DFT results

Calculations on the solute element Mn at the (0001)-oriented free surface of Ru (space group No. 194) (substitutional Mn on an edge Ru site of the close-packed B-type step ({111}-like microfacet), one solute atom per 8.1 Å of step, unreconstructed stepped (01-19) surface, alternating A- and B-type steps, average terrace width 10.5 Å) with PBEsol yield a vertical distance above the unrelaxed step edge of -0.09 Å, a lateral offset from the unrelaxed step edge toward the lower terrace of -0.07 Å and a closest Mn-Ru contact of 2.52 Å.
With PBEsol, we obtain for adsorbed Cl* on the (111) facet of Co (space group No. 225) (step-bound Cl* with 2 Co of the edge row in its first shell, 1 Cl* per 7.3 Å of close-packed B step (triangular microfacet), unreconstructed vicinal (332), 11.3 Å terraces) a vertical distance above the unrelaxed step edge of 1.64 Å, a lateral offset from the unrelaxed step edge toward the lower terrace of 0.67 Å and a closest Cl-Co contact of 2.21 Å.
Calculations on the solute element Cu at the (111)-oriented free surface of Rh (space group No. 225) (unreconstructed stepped (332) surface, 12.3 Å wide terraces, close-packed B steps with triangular microfacets, one first-layer Rh at the step bottom replaced by Cu every 8.0 Å along the step) with PBEsol yield a vertical distance above the unrelaxed step edge of -2.16 Å, a lateral offset from the unrelaxed step edge toward the lower terrace of 0.83 Å and a closest Cu-Rh contact of 2.60 Å.
Calculations on the solute element Ru at the (111)-oriented free surface of Ir (space group No. 225) (surface: vicinal (332) (unreconstructed), step: B (close-packed, triangular microfacet), terrace width: 12.5 Å, line density: 1 Ru/8.1 Å of step, site: substitutional Ru_Ir in the step edge) with PBEsol yield a vertical distance above the unrelaxed step edge of -0.12 Å, a lateral offset from the unrelaxed step edge toward the lower terrace of -0.16 Å and a closest Ru-Ir contact of 2.55 Å.